Simulation summary

At the GGA-PBEsol level, a (001) slab of NiGe (≈12 Å thick, Ge → Al substitution at the outermost Ge sites) shows a work function of 4.00 eV.